OH-terminated α-cristobalite SiO$_2$(101) bearing 4.9 single Si–OH groups per square nanometer, Ta atom (in Cl3H2NTa; bonded to N and 3 Cl, and to 2 O of the surface) of the adsorbed product of the step O-TaCl4* + NH3 → O-TaCl3(NH2)* + HCl (earlier: TaCl5 binds at O-H and loses Cl as HCl), coverage 0.61 × 10¹⁴ cm⁻² by r2SCAN+rVV10 (remark: the product may have lower forms) -> bond length Ta-N 1.93 Å, shortest bond length Ta-Cl 2.33 Å, longest bond length Ta-Cl 2.40 Å, shortest bond length Ta-O (to the surface) 1.90 Å, longest bond length Ta-O (to the surface) 2.39 Å, height above the adsorbate-free surface's top heavy atom 1.3 Å
cubic BAs (F-43m), interstitial Co, charge +1, 2 unpaired electrons, no free-carrier scattering, 1e20 defects/cm³ by PBEsol (partly with r2SCAN force constants) + T-matrix and Boltzmann transport (remark: the same calculation in r2SCAN missed its lab check on dopants that give free carriers; leaves out scattering by the defect's spin or reorientation; from a small supercell, whose images affect the defect strongly) -> mean phonon-defect scattering rate (1.5 THz) 0.22 ns⁻¹, mean phonon-defect scattering rate (2 THz) 0.86 ns⁻¹, mean phonon-defect scattering rate (3 THz) 9.6 ns⁻¹, mean phonon-defect scattering rate (4 THz) 110 ns⁻¹, mean phonon-defect scattering rate (6 THz) 84 ns⁻¹, mean phonon-defect scattering rate (8 THz) 30 ns⁻¹
gaseous Cr(CO)5(SMe2), name: pentacarbonyl(dimethyl sulfide)chromium by G0W0@ωB97X-D3(BJ)//ωB97X-D3(BJ) (remark: not checked against measurements) -> binding energy of occupied level 13 (counted from the highest, with levels of like energy grouped) 15.7 eV, binding energy of occupied level 14 (counted from the highest, with levels of like energy grouped) 15.8 eV, binding energy of occupied level 15 (counted from the highest, with levels of like energy grouped) 16.1 eV, binding energy of occupied level 16 (counted from the highest, with levels of like energy grouped) 16.2 eV, binding energy of occupied level 17 (counted from the highest, with levels of like energy grouped) 16.5 eV, binding energy of occupied level 18 (counted from the highest, with levels of like energy grouped) 18.2 eV
pristine Ru(0001) after an uptake of 1.3 O atoms nm⁻², recoil ejection of Ru from the surface, outward normal kick, Ru site with 9 Ru-Ru and 1 Ru-O bonds to the surface, 1.09 Å down from the uppermost atom, 0.76 nm² surface cell at 0 K by RPBE on r2SCAN geometries (remark: the same calculation in r2SCAN missed its lab check on differences between elements' cohesive energies) -> frozen-atom removal energy (to take neutral Ru far away with every atom frozen) 7.64 eV
O interstitial defect near the Al$_2$O$_3$–GaN(0001) interface, 3.8 Å into the amorphous Al2O3 from interface 1, the Ga face, (0001), of GaN against Al2O3, bonded to 2 Al + 1 Ga at charge 0, bonded to 2 Al + 1 Ga at charge -2 by r2SCAN meta-GGA (remark: one site in one model; includes a wider rearrangement of the stack; the defect moves or rebonds away from this site; the same calculation in HSE06 missed its lab check) -> effective correlation energy U (charge -1) -0.37 eV
C (Fd-3m), Ir on C's site, charge -1 by r2SCAN meta-GGA -> distance from Ir to C (the nearest C) 1.84 Å, stretching force constant between Ir and C (the nearest C) 35.1 eV/Å², distance from Ir to C (the 2nd to 4th nearest C) 1.86 Å, stretching force constant between Ir and C (the 2nd to 4th nearest C) 31.4 eV/Å²
pristine Al(100) after an uptake of 18.9 F atoms nm⁻², recoil ejection of F from the surface, PKA: F with 1 F–Al bond to the surface, depth from topmost atom: 0.01 Å, direction: outward normal, cell: 1.27 nm², temperature: 0 K by r2SCAN+rVV10 on r2SCAN geometries (remark: the same calculation in r2SCAN missed its lab check on differences between elements' cohesive energies) -> frozen-atom removal energy (to take neutral F far away with every atom frozen) 7.25 eV
zinc(II) oxide (ZnO), Ce$_{\mathrm{Zn}}$, BTE-RTA, T = 300 K, q = +2, n$_{def}$ = 1e20 cm⁻³, carrier-phonon scattering not included by HSE06 (partly with r2SCAN force constants) + T-matrix and Boltzmann transport (remark: the same calculation in r2SCAN missed its lab check on dopants that give free carriers; the defect's scattering is probably a little low) -> phonon frequency (below which 50% of the heat is carried) 2.4 THz, phonon mean free path (below which 50% of the heat is carried) 40 nm
monoclinic gallia, Be$_{\mathrm{Ga}}$-Ge$_{\mathrm{Ga}}$ pair, charge +1, spin 1/2, on the Ga site with 4 O at a mean 1.84 Å and the Ga site with 4 O at a mean 1.84 Å, about C1 symmetry, nucleus: Ge with 4 O at 1.76 to 1.78 Å, part of the defect, 3.35 Å from the atom with the most spin by PBEsol on HSE06 geometries (remark: the isotropic part lacks core polarization) -> isotropic ⁷³Ge hyperfine coupling a 0.48 MHz, axial ⁷³Ge hyperfine coupling b (A∥ = a + 2b) -0.04 MHz
substrate-free HfO$_2$ film with a thickness of 6 cation layers, cut parallel to the (111) plane of the polar Pca21 crystal, polar axis c, with 1 × (OH⁻ added on the positive face and H⁺ added on the negative face), doped with 1 Ti for Hf per 45 Å² cell, dopants in the outermost cation layer at the polarization's negative face by r2SCAN on r2SCAN+rVV10 geometries (remark: not checked against measurements; sensitive to the arrangement of H) -> change on doping in the vacuum-level step (polarization's positive face minus polarization's negative face) -0.11 eV
gas-phase ion-pair formation e⁻ + Pt(CO)3(NH3) → Pt(CO)2(NH3)⁻ (as loosely held pieces) + CO⁺ + e⁻ by CCSD(T)//ωB97X-D3(BJ) (remark: not checked against measurements) -> thermochemical threshold energy at 0 K 13.91 eV
the reactant complex of the gas-phase protolysis Hf(N(CH3)2)3Cp + HCOOH → Hf(N(CH3)2)2(HCOO)Cp + HN(CH3)2, singlet by r2SCAN-D4//ωB97X-D3(BJ) (remark: not checked against measurements) -> enthalpy at 298 K relative to the separated reactants -58.6 kJ/mol
CH$_3$CH(CH$_3$)NC(CH$_3$)NC(CH$_3$)CH$_3$ loss from surface-bound Co(CH$_3$CH(CH$_3$)NC(CH$_3$)NC(CH$_3$)CH$_3$), with both fragments remaining adsorbed, on Co/Si-terminated CoSi(100) by optB88-vdW//rev-vdW-DF2 (remark: the same calculation in rev-vdW-DF2 missed its lab check; the path may rise further; only an estimate, as no saddle converged) -> activation barrier from the adsorbed reactant 1.01 eV
α-quartz GeO2 (P3121), F on O's site next to F on O's site, in its lowest form at each charge by HSE06 hybrid DFT (remark: the pair may not be bound; its two charges lie on unlike sites or axes; not checked against measurements) -> transition level above the valence band top at a hydrostatic volume change of -1.5% (0/-2) 5.392 eV, transition level above the valence band top at a hydrostatic volume change of +1.5% (0/-2) 5.405 eV, transition level above the valence band top at -2% biaxial strain in the (001) plane (0/-2) 5.398 eV, transition level above the valence band top at +2% biaxial strain in the (001) plane (0/-2) 5.381 eV, transition level above the valence band top at -1% strain under uniaxial stress along [100] in the most favourable orientation (0/-2) 5.410 eV, transition level above the valence band top at +1% strain under uniaxial stress along [100] in the most favourable orientation (0/-2) 5.397 eV
magnesia (MgO), vanadium incorporated on the Mg sublattice, charge +2, spin 1/2, about D4h symmetry, nucleus: O with 6 Mg at 2.06 to 2.12 Å, 4.68 Å from the atom with the most spin, mean of 8 alike by HSE06 hybrid DFT -> isotropic ¹⁷O hyperfine coupling a -0.23 MHz, axial ¹⁷O hyperfine coupling b (A∥ = a + 2b) -0.18 MHz, quadrupole coupling eQVzz/h of ¹⁷O -0.18 MHz, field-gradient asymmetry η 0.41, net spin on the atom (in its Voronoi cell) 0.000 electrons
aluminium nitride (AlN), B$_{\mathrm{Al}}$-Hf$_{\mathrm{Al}}$ pair, C1 geometry, q = +1 by r2SCAN meta-GGA -> mean distance from B to 4 N neighbours (for the defect's B) 1.672 Å, net spin moment 0 μB